Calculated properties

When rhombohedral Ga7P5As2 [R3m] is calculated with HSE06, the formation energy is -0.50 eV per atom.
When orthorhombic MgZn2S3 [Immm] is calculated with HSE06, the formation energy is -0.96 eV per atom.
When trigonal TlSiS3 [P-31m] is calculated with r²SCAN+D3(BJ), the formation energy is -0.51 eV per atom.
When rhombohedral ordered Zr0.25Ti0.75Se2 [R-3m] is calculated with OFR2 (remark: doubtful: it includes the strain energy of another functional's geometry), the formation energy is -1.27 eV per atom.
When Ca2Zn3SSe4 [R3m] is calculated with OFR2, the formation energy is -1.12 eV per atom.
We ran rSCAN on CdGe2ZnO4 [Pm] (remark: doubtful: it includes the strain energy of another functional's geometry) and found that its formation energy is -1.29 eV per atom.
When monoclinic RbCsAgAu3P2 [Cm] is calculated with TM, the formation energy is -0.18 eV per atom.
When MgHg2Zn3Te6 [P3m1] is calculated with PET-OMAD-S+D3(BJ) (machine-learned potential), the formation energy is -0.27 eV per atom.